At the SevenNet-l3i5 (machine-learned potential) level, HfZr3S8 (C2/m) (remark: doubtful: it relaxed to a cell whose proportions differ from the given one's by over 8%) shows a volume of 20.4 Å^3/atom.
According to DFT-PBEsol, trigonal CuPtCo (P3m1) has a magnetic moment per atom of 0.63 Bohr magnetons per atom.
At the DFT-PBEsol level, orthorhombic MoW2O9 (Cmmm) ([001], [100] shear strain component = +3.38%) (remark: doubtful: the gap is so narrow that the bands may be inverted) shows an average electron effective mass of 0.22 mₑ.
At the GFN1-xTB (tight binding) level, monoclinic Al4NPAs2 (Cm) shows a Debye temperature ΘD from the average sound velocity of 390.2 K.
According to DFT-PBE, a nanosheet of MoO2Br2 (molybdenum dioxydibromide) (in-plane εxx = εyy = -0.5%) has an ionization potential (IP) of 6.93 eV.
According to SevenNet-l3i5 (machine-learned potential), tetragonal BiZn2Ni2As (P4mm) (remark: doubtful: it relaxed to a cell whose proportions differ from the given one's by over 8%) has a frequency of the lowest Γ-point optical mode (negative values denote imaginary frequencies) of 52.06 cm⁻¹.
According to DFT-PBEsol, orthorhombic AlCd3Au3As (Pmm2) has a volumetric mass density of 11.60 g cm⁻³, a mean distance to the closest neighbouring atom of 2.796 Å, an a-axis length of 2.982 Å, a b-axis lattice constant of 10.06 Å, a cell length c of 4.913 Å and an average Au-site bond length (first coordination sphere) of 2.963 Å.
According to DFT-PBE, CuP2 (P21/c) (remark: doubtful) has an average electron effective mass of 0.46 mₑ.